First-principles data

Crystal; Space group; Case; Theory; Remark; Result
LiCuO2; C2/m; H_i center; r2SCAN, against HSE06's band edges; -; "donor ionisation energy (E_C − E_D) 0.60 eV; H_i acceptor level above the VBM 2.32 eV; distance of the deepest charge transition level from the closer band edge 0.60 eV"
PbInBr3; Cmcm; H_i center; r2SCAN+rVV10, against HSE06's band edges; -; "donor ionisation energy (E_C − E_D) 1.23 eV; H_i acceptor level above the VBM 1.38 eV; distance of the deepest charge transition level from the closer band edge 1.23 eV"
defect chalcopyrite CdAl2Te4; -; H_i center; r2SCAN, against HSE06's band edges; -; "donor ionisation energy (E_C − E_D) 1.23 eV; H_i acceptor level above the VBM 1.29 eV; distance of the deepest charge transition level from the closer band edge 1.23 eV"
alpha-zinc aluminum sulfide; -; Mg_Al center; r2SCAN, against HSE06's band edges; -; "donor ionisation energy (E_C − E_D) 3.43 eV; acceptor CTL w.r.t. VBM 0.43 eV; distance of the deepest charge transition level from the closer band edge 0.43 eV"
orthorhombic lithium gallium sulfide; -; P_S center; r2SCAN+rVV10, against HSE06's band edges; -; "donor ionisation energy (E_C − E_D) 3.28 eV; dopant acceptor ionisation energy (E_a − E_v) 1.84 eV; distance of the deepest charge transition level from the closer band edge 1.84 eV"
LaLuSe3; Cmcm; H_i center; r2SCAN+rVV10, against HSE06's band edges; -; "donor ionisation energy (E_C − E_D) 0.21 eV; H_i acceptor level above the VBM 0.90 eV; distance of the deepest charge transition level from the closer band edge 0.21 eV"
RbBaH3; P4/nmm; H vacancy; r2SCAN, against HSE06's band edges; -; "donor ionisation energy (E_C − E_D) 0.96 eV; acceptor CTL w.r.t. VBM 3.40 eV; distance of the deepest charge transition level from the closer band edge 0.96 eV"
ZnSnAs2P12; Pnma; H_i center; r2SCAN, against HSE06's band edges; relaxed again to a volume 10% larger than its try's; "donor ionisation energy (E_C − E_D) 0.75 eV; acceptor CTL w.r.t. VBM 0.88 eV; distance of the deepest charge transition level from the closer band edge 0.75 eV; H⁺ interstitial formation energy at the top of the valence band (chemical potential from H2 gas) 0.77 eV"
LuYTe3; R-3; H_i center; r2SCAN+rVV10, against HSE06's band edges; -; "donor ionisation energy (E_C − E_D) 0.97 eV; H_i acceptor level above the VBM 0.59 eV; distance of the deepest charge transition level from the closer band edge 0.59 eV"
Li2SiTe3; Cmc2_1; Sb_Te center; r2SCAN+rVV10, against HSE06's band edges; -; "donor ionisation energy (E_C − E_D) 1.77 eV; dopant acceptor ionisation energy (E_a − E_v) 0.96 eV; distance of the deepest charge transition level from the closer band edge 0.96 eV"
AgMg2InTe4; Pc; interstitial H; r2SCAN, against HSE06's band edges; -; "donor ionisation energy (E_C − E_D) 0.77 eV; acceptor CTL w.r.t. VBM 1.16 eV; distance of the deepest charge transition level from the closer band edge 0.77 eV"
chalcopyrite magnesium silicon arsenide; -; Se_As center; r2SCAN, against HSE06's band edges; -; "donor ionisation energy (E_C − E_D) 0.33 eV; acceptor CTL w.r.t. VBM 1.48 eV; distance of the deepest charge transition level from the closer band edge 0.33 eV"
sodium yttrium sulfide; R-3m; P_S center; r2SCAN+rVV10, against HSE06's band edges; -; "donor ionisation energy (E_C − E_D) 2.70 eV; acceptor CTL w.r.t. VBM 1.30 eV; distance of the deepest charge transition level from the closer band edge 1.30 eV"
Li2ThTe3; C2/m; H_i center; r2SCAN+rVV10, against HSE06's band edges; -; "donor ionisation energy (E_C − E_D) 1.07 eV; H_i acceptor level above the VBM 0.78 eV; distance of the deepest charge transition level from the closer band edge 0.78 eV"
YBS3; Pna2_1; P_S center; r2SCAN+rVV10, against HSE06's band edges; -; "donor ionisation energy (E_C − E_D) 1.76 eV; dopant acceptor ionisation energy (E_a − E_v) 1.54 eV"
RbIF4; I4/mcm; interstitial H; r2SCAN+rVV10, against HSE06's band edges; -; "donor ionisation energy (E_C − E_D) 2.37 eV; H_i acceptor level above the VBM 3.60 eV; distance of the deepest charge transition level from the closer band edge 2.17 eV"